{"compound": "reaction Rh(EtCp)(chd)* → Rh(cyclo[C(CHCH3)CHCHCHCH])(chd)* + H* on Rh(111) precovered with 7.6 O per nm²", "system": "1.57 nm² cell, chd: 1,3-cyclohexadiene", "method": "r2SCAN+rVV10//rev-vdW-DF2", "remark": "the same calculation in rev-vdW-DF2 missed its lab check on clean surfaces' barriers; the energy of spin polarization is rev-vdW-DF2's; the layer rearranges into a lower form than its reference; includes a transfer of charge that depends on the cell, and is probably overstated; the layer has a lower arrangement that the search missed; the barrier may be too high, as the path starts above the reactants' lowest state; counts from the reactant's rearranged layer; the top may be too high, as its layer is in a higher form than the reactant's; the search may have missed a lower arrangement of the layer; the slab's lower magnetic state isn't used", "barrier height from the adsorbed reactant to the transition state [eV]": 0.24}
{"compound": "step Cu(acac)2* → Cu(CH3C(O)CHC(CH2)O)(acac)* + H* on an Al-terminated θ-CuAl2(001) slab carrying 2.7 preadsorbed C2H5 per nm²", "system": "1.83 nm² cell, acac: acetylacetonate", "method": "r2SCAN+rVV10//rev-vdW-DF2", "remark": "the same calculation in rev-vdW-DF2 missed its lab check on clean surfaces' barriers; the surface itself rearranges; it may split as it lands", "barrier height from the adsorbed reactant to the transition state [eV]": 0.94}
{"compound": "dissociation of adsorbed SiHCl3 into adsorbed SiCl3 and H on Cl-covered, Si-terminated tetragonal WSi2(112) (8.0 Cl nm⁻²)", "system": "surface cell area 1.24 nm²", "method": "optB88-vdW//rev-vdW-DF2", "remark": "the same calculation in rev-vdW-DF2 missed its lab check on clean surfaces' barriers; the surface itself rearranges; the layer rearranges into a lower form than its reference; counts from the reactant's rearranged layer; the top may be too high, as its layer is in a higher form than the reactant's; may include a further rebuilding of the surface", "barrier height from the adsorbed reactant to the transition state [eV]": 3.22}
{"compound": "the reaction H2O* → OH* + H* on Mo(110) precovered with 2.9 (CH3)3CN per nm²", "system": "1.75 nm² cell", "method": "optB88-vdW//rev-vdW-DF2", "remark": "the same calculation in rev-vdW-DF2 missed its lab check on clean surfaces' barriers", "barrier height from the adsorbed reactant to the transition state [eV]": 0.34, "reverse reaction barrier with respect to separately adsorbed products [eV]": 1.94}
{"compound": "COOH* → CO* + OH* on Al-terminated NiAl(100)", "method": "optB88-vdW//rev-vdW-DF2", "remark": "the same calculation in rev-vdW-DF2 missed its lab check", "barrier height from the adsorbed reactant to the transition state [eV]": 0.60}
{"compound": "bond scission in CH3N(CH3)CHCH2* to give N(CH3)2* and CH2CH* on NiSi(010) with a mixed Ni–Si termination (axis convention b < a < c)", "method": "rev-vdW-DF2", "remark": "this method missed its lab check", "barrier height from the adsorbed reactant to the transition state [eV]": 0.90, "transition-state level on the energy profile, with the gas-phase reactant as zero [eV]": -1.15}
{"compound": "MoO2NBr* dissociation to MoO2Br* and N* on β-Mo2N(001) (Mo/N termination)", "method": "rev-vdW-DF2", "remark": "this method missed its lab check", "barrier height from the adsorbed reactant to the transition state [eV]": 0.92}
{"compound": "the reaction SiI2OC(CH3)(CHC(CH3)(O))* → acac* + SiI2* on Co/Si-terminated CoSi2(110)", "system": "acac: acetylacetonate", "method": "r2SCAN+rVV10//rev-vdW-DF2", "remark": "the same calculation in rev-vdW-DF2 missed its lab check", "barrier height from the adsorbed reactant to the transition state [eV]": 0.51}
{"compound": "dissociation of adsorbed RhCl(CO)2 into adsorbed Rh(CO)2 and Cl on Al/Rh-terminated RhAl(110) with 11.9 preadsorbed H atoms per nm²", "system": "surface cell area 1.01 nm²", "method": "r2SCAN+rVV10//rev-vdW-DF2", "remark": "the same calculation in rev-vdW-DF2 missed its lab check on clean surfaces' barriers; the barrier may be too high, as the path starts above the reactants' lowest state; the saddle has no imaginary mode on a rigid slab", "barrier height from the adsorbed reactant to the transition state [eV]": 0.70, "transition-state level on the energy profile, with the gas-phase reactant as zero [eV]": -2.54}
{"compound": "the reaction AlH3Br* → AlH2Br* + H* on Al-terminated D023-ZrAl3(110)", "method": "r2SCAN+rVV10//rev-vdW-DF2", "remark": "the same calculation in rev-vdW-DF2 missed its lab check", "barrier height from the adsorbed reactant to the transition state [eV]": 0.09}
{"compound": "dissociation of adsorbed SiFCH3 to adsorbed CH3 and SiF on Si-terminated HfSi(210) (lattice constants b < c < a)", "method": "optB88-vdW//rev-vdW-DF2", "remark": "the same calculation in rev-vdW-DF2 missed its lab check", "barrier height from the adsorbed reactant to the transition state [eV]": 1.36}
{"compound": "OCCH2CC(O)O(a) → CH2CC(O)O(a) + CO(a) on the iridium (100) surface", "method": "rev-vdW-DF2", "remark": "this method missed its lab check", "barrier height from the adsorbed reactant to the transition state [eV]": 0.76}